## MgHg4Te5 (space group R3m), (010) slab, film thickness 9.2 Å
DFT-HSE06 results
ionization potential: 5.52 eV

## Bi2STeI2, neutral bismuth vacancy (next to 3 I, 2 S and 1 Te) in a sheet, 36-atom supercell
DFT-PBEsol results
remark: doubtful
ionization potential: 5.38 eV